Q: What does optB86b-vdW give for bilayer WSSe with the S–S interface (Se–W–S/S–W–Se) and AbA BcB stacking (atomic planes listed from the bottom, A/B/C for anions and a/b/c for cations) (remark: not checked against measurements)?
A: The energy of the valence band top measured from the vacuum level above is -4.749 eV and the E$_C$ − E$_{vac}$,top is -3.621 eV.

Q: What does r2SCAN+rVV10 give for Pca21-phase HfO$_2$ doped with 12.5% Al and 6.25% Ti (cation-site basis) and containing 3.12% compensating O vacancies (O-site basis) (zero stress, one Hf$_{26}$Al$_4$Ti$_2$O$_{62}$ SQS supercell, best unconstrained minimum-energy path found for switching 32 f.u.) (remark: not checked against measurements; the polar phase is strongly distorted; the path passes a structure below both polar states)?
A: The activation barrier for ferroelectric switching is 7.2 meV per formula unit.

Q: What does rev-vdW-DF2 give for CHCHCHC adsorbed on Rh(111)?
A: The q$_{ads}$ (Bader) is -0.52 e, the adsorption-induced work function shift Δφ for a surface area of 1.01 nm² per adsorbate is -0.61 eV and the largest harmonic frequency of the adsorbed species is 3067 cm^-1.

Task: estimate the rev-vdW-DF2 result for an ordered monolayer of the phosphonic acid C18H39O3P (R-PO(OH)2 → RPO3* + H2, R = octadecyl) on pristine Cu(111) (5.21 × 10¹⁴ molecules/cm², 2 per cell) (remark: not checked against measurements).
Answer: work function of the bare surface 5.08 eV